formula; symmetry; system; functional; remark; result
m-hafnium(IV) oxide; -; O vacancy, O site with 4 Hf ligands, mean bond length 2.20 Å, net spin moment 1 μB when the charge is -1 and 2 μB when it is -2; HSE; "the spin is unsure; from an extrapolated curve; such barriers missed their lab check, and real ones can be far lower"; "classical capture barrier from the configuration-coordinate curves (electron capture at charge -1) 0.14 eV; Marcus capture barrier (electron capture at charge -1) 0.14 eV"
La substituting for Ti in a TiN(001)/monoclinic HfO₂(010)/TiN(001) stack carrying 3.7 extra O atoms per nm²; -; outermost electrode layer at interface 1, site coordinated by 5 N + 1 O, 9.4×10¹³ cm⁻²; HSE; "one site in one model; a hybrid's energy for a metal is a doubtful reference; not checked against measurements"; formation energy at the electrode's Fermi level (against double hcp La and hcp Ti) 1.65 eV
Ni(tmeda)Cl2 adsorbed on Ni/Si-terminated NiSi(111) precovered with 2.6 H per nm²; -; 1.54 nm² cell, tmeda: tetramethylethylenediamine; r2SCAN+rVV10//rev-vdW-DF2; "the same calculation in rev-vdW-DF2 missed its lab check on clean surfaces; an adsorbed state may be short-lived; may be bound too weakly, as this method favours another spin"; adsorption energy (negative if bound) -1.73 eV
diamond cubic Si; Fd-3m; S on Si's site next to interstitial Ni, net spin 0 μB at charge 0 and 1 μB at charge -1, in a metastable form at charge 0; HSE; it has rearranged away from the named sites; "mass-weighted displacement ΔQ between the charge states (0/-1) 1.46 amu^½ Å; largest displacement of an atom between the charge states (0/-1) 0.10 Å"
IrCl(CO)₂(a) → Ir(CO)₂(a) + Cl(a) on the Ir(111) facet; -; -; rev-vdW-DF2; -; "Ir-Cl distance in the transition state (breaking bond) 3.04 Å; magnitude of the transition state's imaginary frequency (rigid slab) 90 cm-1; net Bader charge on the adsorbate in the transition state -0.19 e; zero-point correction to the forward barrier -0.01 eV"
Zn-O bond-breaking step in the etching of In, Ga, Zn or Sn oxide (e.g. IGZO or ITO, modeled by the Zn(OH)(H₂O)₂-OSn(OH)₃ cluster) by aqueous OH⁻; -; 1 M etchant, +3 explicit H2O, hydrolytic cleavage; LC-ωPBE-D3(BJ)/SMD//B3LYP-D4; "this method missed its lab check; includes the metal's uptake of water; the metal may hold too few waters; forms with a further bridge, which can be much lower, were left out"; "Gibbs energy of the reactant complex relative to the separated reactants (25 °C) -120.3 kJ/mol; Gibbs energy of the transition state relative to the separated reactants (Zn-O breaks, 25 °C) -56.8 kJ/mol; Gibbs energy of the product complex relative to the separated reactants (25 °C) -72.4 kJ/mol"
aqueous cleavage of the Si-N bond of Si(NH2)3-NH2 (a cluster model of silicon nitride) by water (helped by acetic acid); -; 3 additional explicit H₂O, etchant at 1 mol L⁻¹, associative reaction path; PBE0-D3(BJ)/SMD//B3LYP-D4; "this method missed its lab check; the change with temperature is unreliable; ωB97M-V's Si-N barriers are far below those from measured etch rates"; log10 of the Eyring rate per bond in s⁻¹ (80 °C, 1 mol/L of etchant) 7.3
electron-impact ion-pair formation of Ni⁺ and F⁻ from gas-phase NiF; -; -; B2GP-PLYP-D3(BJ)//ωB97X-D3(BJ); not checked against measurements; thermochemical threshold energy at 0 K 8.62 eV
low quartz (silicon(IV) oxide); -; substitutional C impurity at the Si site next to an interstitial H atom, charge -1, C1 symmetry, local vibrational mode: the 6th highest of 6, in a phonon gap; r²SCAN; -; "share of the mode's kinetic energy (on the defect's C) 0.45; share of the mode's kinetic energy (on an O 1.40 Å from the defect's C) 0.15; share of the mode's kinetic energy (on an O 1.41 Å from the defect's C) 0.13; share of the mode's kinetic energy (on a nearby Si) 0.07; share of the mode's kinetic energy (on the defect's H) 0.05; angle of the motion from the c axis (for the defect's C) 63 degrees"
pristine Ru(0001); -; "reaction [C4H7O]* + Ru(tmm)(CO)3 → [C4H7O]Ru(tmm)(CO)2* + CO (Ru(tmm)(CO)3 = tricarbonyl(trimethylenemethane)ruthenium) at a full inhibitor layer of butanal (bound by butanal → C4H7O* + ½ H2; 3.8 per nm²), less one molecule per cell,, surface cell area 1.57 nm²"; r2SCAN+rVV10; "not checked against measurements; the separated products may be too high"; reaction energy (from the separated reactants to the separated products) -0.32 eV
H_O point defect in a-Al₂O₃ sandwiched by Mo(110) contacts; -; 0.9 Å from the outermost atomic plane of the electrode at interface 1, coordinated by 1 Al and 3 Mo, 8.9×10¹³ cm⁻²; GGA-PBEsol; "one site in one model; the defect moves or rebonds away from this site"; "number of Bader electrons that the electrode gains from the defect 0.52; Bader charge of the H atom -0.47 e"
amorphous InGaZnO4 of low density (5.24 g/cm³); -; In atom (bonded to 5 O at 2.08 to 2.21 Å), defect-free, quenched sample 4; LAK on r2SCAN geometries; "such values missed their lab check, which had only other elements; a learned potential made the glass"; quadrupole coupling C_Q of ¹¹⁵In 284 MHz
C at the Ru(0001)/β-Si₃N₄(0001) coincidence interface; -; solute coverage 1 atom per 1.58 nm², 25:3 coincidence cell, 30° rotation, Si₃N₄ strained 2.6% and 2.6%; RPBE; "the same calculation in r2SCAN missed its lab check; an idealized interface, with no sites tried inside the Si3N4"; Rice-Wang change in the work of separation per solute atom (negative if embrittling) (solute on the Ru fracture surface) -0.43 eV
W-doped Σ5 (001) twist grain boundary of bcc Mo; -; solute concentration per unit boundary area: 1.01 nm⁻²; r²SCAN; "this method missed its lab check; the solute's site lies off the boundary plane"; segregation energy from its most stable site in bulk Mo (negative if bound) (most stable site) 0.03 eV
amorphous In-Ga-Zn oxide (In:Ga:Zn = 5:1:3); -; "O atom (bonded to 2 In and 1 Zn; 2.33 Å from the defect) at an O vacancy (charge 0; the missing O was bonded to 2 In, 1 Ga and 1 Zn; nearest metals In at 1.6 Å, In at 2.0 Å, Zn at 2.5 Å, Ga at 2.8 Å and Zn at 3.6 Å)"; LAK on r2SCAN geometries; "such values missed their lab check; a learned potential made the glass; the sign means little, as η is near 1"; quadrupole coupling C_Q of ¹⁷O 2.81 MHz
a single Cu adatom on bare GaN(10-10); -; -; transition-state theory on r2SCAN+rVV10; "this method missed its lab check on barriers; a lower route may have been missed"; "rate per path of hopping in the easiest direction (25 °C) 6.5 s⁻¹; rate per path of hopping in the easiest direction (100 °C) 1600 s⁻¹; rate per path of hopping in the easiest direction (250 °C) 890000 s⁻¹; rate per path of hopping in the easiest direction (400 °C) 2.9e+07 s⁻¹"
dissociative electron attachment to gas-phase WF₂Cl₂ yielding F⁻ and WFCl₂; -; -; PBE0-D3(BJ)//ωB97X-D3(BJ); not checked against measurements; thermochemical threshold energy at 0 K 1.70 eV
beta-trisilicon tetranitride; P6₃/m, hexagonal; Si vacancy, charge -4, atom: Si with 4 N at 1.58 to 1.81 Å, part of the defect; r2SCAN ΔSCF; "such values missed their lab check; the frozen core may make Si's shifts 10 to 20% too large"; "core-level Si 2p binding-energy shift (relative to the perfect crystal) -2.90 eV; initial-state part of the Si 2p shift (relative to the perfect crystal) -2.86 eV; final-state (screening) part of the Si 2p shift (relative to the perfect crystal) -0.04 eV"
an adatom of Ni on free-standing monolayer GaSe; -; -; rev-vdW-DF2; "the same atoms are lower as another defect; such values missed their lab check"; "transition level above valence band (-1/-2) 2.52 eV; transition level below conduction band (-1/-2) -0.65 eV; transition level relative to the vacuum level (-1/-2) -3.50 eV"
alpha-Al2O3; R-3c; interstitial Cu, charge +3, spin 1, about S6 symmetry, nucleus: O with 4 Al at 1.91 to 2.12 Å and 1 Cu at 1.92 Å, 1.92 Å from the atom with the most spin, mean of 6 alike; r2SCAN on HSE06 geometries; -; "quadrupole coupling eQVzz/h of ¹⁷O -3.39 MHz; net spin on the atom (in its Voronoi cell) 0.159 electrons"
C in place of one N atom 4.8 Å below the N-terminated ε-TaN(10-11) surface; -; -; rev-vdW-DF2; "this method missed its lab check on pure metals; run without spin, though it may be magnetic"; substitution energy (C taken from gaseous CH4 minus 2 H2, N returned to gaseous NH3 minus 3/2 H2) 1.87 eV
gaseous Al(nPr)Cl; -; name: chloro(propyl)aluminium; ωB97M-V//ωB97X-D3(BJ); -; "change in the cation's energy on relaxing from the neutral's geometry -1.00 eV; change in the anion's energy on relaxing from the neutral's geometry -0.42 eV"
Br–Mo pair (neutral atoms, isolated); -; zero of energy at infinitely separated atoms, lowest electronic state obtained; scalar-relativistic r2SCAN; not checked against measurements; "interaction energy (1.3 Å apart) 50.28 eV; interaction energy (1.4 Å apart) 32.37 eV; interaction energy (1.5 Å apart) 20.51 eV; interaction energy (1.6 Å apart) 12.25 eV; interaction energy (1.8 Å apart) 2.872 eV; interaction energy (2 Å apart) -1.291 eV"
polar orthorhombic (Pca21) Hf0.5Zr0.5O2 with Te on 6.25% of the cation sites; -; stress-free, one quasi-random Hf15Zr15Te2O64 cell, uniform polarization reversal through the tetragonal structure; GGA-PBEsol; "the same calculation in r2SCAN+rVV10 missed its lab check; real films switch at far lower fields"; "intrinsic coercive field from the path's steepest slope (forward) 20.1 MV/cm; intrinsic coercive field from the path's steepest slope (backward) 16.8 MV/cm"